Computed values

Y7SbI24 (No. 146) by r2SCAN+rVV10 -> calculated density 4.67 g/cm^3, formation energy with respect to competing phases 1 meV atom⁻¹, E_coh 3.59 eV/atom
GaMg2Lu3Ge2O12 (101) surface (No. 142) by r²SCAN (remark: may be polar) -> surface energy 1.7 J/m²
Hf7GaGe15AsO48 (No. 1) by r²SCAN -> enthalpy of formation -2.3 eV/atom
TaInF6 (No. 13) by r²SCAN -> theoretical Eg 3.9 eV
Ca4GeSe5 (P21/m) by r2SCAN+rVV10 -> theoretical minimum direct band gap 1.07 eV
Fe2TiHf (No. 123) by PBEsol -> G 94 GPa, modulus of elasticity in tension 243 GPa
TaMo5N9 (Cm), (13-6) surface by r²SCAN -> surface energy 2.3 J/m²
Mg10C9N18BrCl (No. 10) by r2SCAN+rVV10 -> V/N 12 Å3/atom